compacted SiO2 glass, one H2O molecule, guest in the most stable position of one cell, its centre 2.74 Å from the nearest atom of the empty glass, nearest guest–host pair H–O at 2.10 Å
functional: PBE0-D3(BJ) on r²SCAN+rVV10 geometries
remark: not checked against measurements; the glass is a bond-switching model
E_sol (vs. free gas, < 0 if bound): -0.50 eV

hydrogenated amorphous silicon-carbon alloy (a-SiC:H) with 42 at.% H (model composition Si40C44H60), one triplet O2 molecule, guest in the most stable position of one cell, its centre 2.45 Å from the nearest atom of the empty glass, nearest guest–host pair O–H at 2.41 Å
functional: PBE0-D3(BJ) on r²SCAN+rVV10 geometries
remark: not checked against measurements; the glass is a bond-switching model; the search can miss sites where the gas takes an electron or reacts
E_sol (vs. free gas, < 0 if bound): -0.16 eV

trigonally bonded (sp²) a-BN, one He atom, guest in the most stable position of one cell, its centre 3 Å from the nearest atom of the empty glass, nearest guest–host pair He–B at 3.00 Å
functional: PBE0-D3(BJ) on r²SCAN+rVV10 geometries
remark: not checked against measurements; the glass is a bond-switching model
E_sol (vs. free gas, < 0 if bound): -0.05 eV

extra Al atom in organosilicate glass (SiCOH) with CH2 as a quarter of its bridges, for q = 0, averaged over cells with only the lowest-energy site of each counted
functional: DFT (r2SCAN)
remark: not checked against measurements; the glass is a bond-switching model
formation energy with μ_Al = E(bulk Al): 2.03 eV
solution energy (atomic Al reference): -1.56 eV

TiSi2 (titanium disilicide) [Fddd], silicon-site germanium (GeSi)
functional: RPBE on r²SCAN geometries
remark: not checked against measurements
dissolution energy of Ge with elemental bulk Ge and Si as reference states: 0.33 eV

Ti2AlN [P63/mmc], ruthenium interstitial (Ru_i)
functional: optB86b-vdW on r²SCAN geometries
remark: not checked against measurements
heat of solution of Ru from bulk ruthenium: 1.61 eV

amorphous HfO2, one Kr atom, at one cell's lowest site, centred 0.35 Å from the nearest atom of the undisturbed glass, closest contact Kr to O 2.79 Å
functional: rev-vdW-DF2 on r²SCAN+rVV10 geometries
remark: not checked against measurements; a learned potential made the glass; bonds of the glass change
E_sol (vs. free gas, < 0 if bound): 3.11 eV

Ta2AlC [P63/mmc], carbon-site ruthenium (RuC)
functional: PBEsol on r²SCAN geometries
remark: not checked against measurements
Ru impurity formation energy, referenced to bulk Ru and diamond: 7.20 eV

ZrC [Fm-3m], Cu on Zr's site, rich limits set by the pure elements or spontaneous vacancies, ignoring other compounds
functional: optB86b-vdW on r²SCAN geometries
remark: not checked against measurements
dissolution energy of Cu from bulk Cu (Zr-rich): 6.27 eV
dissolution energy of Cu from bulk Cu (C-rich): 5.08 eV

Cu interstitial in a-Na2Si2O5, q = -1 e, Fermi level in mid-gap, arithmetic mean over the global-minimum sites of the cells
functional: DFT (r2SCAN)
remark: not checked against measurements; a learned potential made the glass
formation energy with μ_Cu = E(bulk Cu): 3.51 eV
solution energy (atomic Cu reference): -0.39 eV

NiSi (nickel monosilicide) [Pnma], B bound to the Ni vacancy, B adjacent to 4 Si and 1 Ni, including the cost of creating the vacancy, alpha-rhombohedral boron as B source, elemental reservoir for the removed Ni
functional: RPBE on rescaled r²SCAN geometries
remark: not checked against measurements
energy of solution ΔE_sol (ZPE not included): 2.86 eV

hydrogenated amorphous silicon, with 10% H (modelled as H12Si108), one HCl molecule, at one cell's lowest site, centred 2.38 Å from the nearest atom of the undisturbed glass, closest contact H to Si 2.23 Å
functional: rev-vdW-DF2 on r²SCAN+rVV10 geometries
remark: not checked against measurements; a learned potential made the glass; for the intact gas, which may also react with the glass
E_sol (vs. free gas, < 0 if bound): -0.17 eV

RuAl (ruthenium monoaluminide) [Pm-3m], fluorine interstitial (F_i), most favorable position, F surrounded by 2 Al and 2 Ru atoms, supplied by HF decomposition with H2 evolution
functional: r²SCAN+rVV10 on rescaled r²SCAN geometries
remark: not checked against measurements
energy of solution ΔE_sol (ZPE not included): 3.68 eV
solution energy E_sol with r²SCAN ZPE: 3.63 eV

an extra La atom in amorphous Si2N2O, charge +2, Fermi level at mid-gap, mean over cells' lowest sites
functional: DD-PBE0 on r²SCAN geometries
remark: not checked against measurements; a learned potential made the glass; charge or spin leaves the guest in some cells; the guest binds to a flaw of the glass in some cells; the glass settled further in some cells
solution energy (atomic La reference): -4.77 eV

an extra In atom in hydrogenated amorphous silicon carbonitride (SiCN:H) with 39% H, charge +3, Fermi level at mid-gap, mean over cells' lowest sites
functional: r²SCAN+rVV10 on r²SCAN geometries
remark: not checked against measurements; the glass is a bond-switching model
formation energy with μ_In = E(bulk In): 6.43 eV
solution energy (atomic In reference): 3.79 eV

an extra Zr atom in amorphous Ta4N5, relaxed from the largest voids, mean over sites
functional: PBEsol on r²SCAN geometries
remark: not checked against measurements; a learned potential made the glass; the glass settled further at some sites
formation energy with μ_Zr = E(bulk Zr): -1.76 eV